First-principles data

[MACE-MPA-0 (machine-learned potential)] Ba2PtNi3 (R-3m, no. 166): mean atomic volume = 19.8 Å^3/atom